With transition-state theory on r2SCAN+rVV10, we obtain for the etch step (*Si)2(*SiCl)SiCl + MeOH(g) → (*Si)2(*SiCl)Si(OCH3) + HCl(g) (MeOH replacing Cl) on Cl-terminated Si(100)-(2×1) (one Cl per dimer atom) (in-plane cell area of 1.18 nm²) (remark: this method missed its lab check on barriers) a log10 of the rate of crossing the barrier in s⁻¹ (from the gas at 1 Torr, per free site, 25 °C) of -6.5, a log10 of the rate of crossing the barrier in s⁻¹ (from the gas at 1 Torr, per free site, 250 °C) of -3.3, a log10 of the rate of crossing the barrier in s⁻¹ (from the gas at 1 Torr, per free site, 600 °C) of -1.4, a log10 of the rate constant of crossing the barrier in s⁻¹ (from the adsorbed state, 25 °C) of 0.3 and a log10 of the rate constant of crossing the barrier in s⁻¹ (from the adsorbed state, 250 °C) of 4.5.